[r2SCAN+rVV10] amorphous SiO2 with an areal fluorine density of 4.1 atoms/nm², etch step (*O)2SiF2 + HF(g) + HF(g) → (*O)SiF3 + *OH + HF(g) (HF breaking the Si-O back bond, with a second HF as the proton's relay), at the Si that starts bonded to F at 1.56, F at 1.58, O at 1.60 and O at 1.61 Å, whose 1.61 Å bond breaks, 1.45 nm² cell (remark: one patch of a glass that a learned potential made; one site of one small amorphous model; the surface is metastable, as it has a lower form): lower limit on the imaginary-mode frequency ν_i at the saddle point = 678 cm^-1